Calculated properties

| compound | space group | case | method | calculated E_g [eV] | lab value |
|---|---|---|---|---|---|
| tetragonal ZnSn3Cd2O6 | P4mm | - | r2SCANh | 1.45 | - |
| monoclinic InAu5 | P2/m | - | r2SCAN+rVV10 | 0.00 | - |
| orthorhombic ZnPb2CdO4 | Imm2 | at 5 GPa | HSE06 hybrid DFT | 2.32 | - |
| orthorhombic GaHgZnV | Pmma | - | DFT (PBEsol) | 0.00 | - |
| monoclinic BaTeP2O8 | C2/m | - | r2SCANh | 4.22 | - |
| tetragonal Al4Pd5Y | P4/mmm | +1.5% uniaxial strain along [100], other dimensions held | HISS | 0.00 | - |
| rhombohedral AlIn6As6P | R3m | - | r2SCAN meta-GGA | 0.37 | - |
| hexagonal zinc sulfide (ZnS) | P63mc | - | HSE06 hybrid DFT | 3.33 | ZnS (phase not stated): band gap = 3.6 eV (300 K) |
| hexagonal Hg4MgS5 | P63mc | - | SOGGA11-X | 2.71 | - |
| orthorhombic C7BrF4N | Pna21 | at 1 GPa | HSE06+D3 | 4.29 | - |
| LaPtGaN | P4/nmm | -1.2% uniaxial strain along [100] | WC | 0.00 | - |
| monoclinic InKP2S7 | C2 | at 0.5 GPa | GW (G0W0@r2SCAN) | 3.72 | - |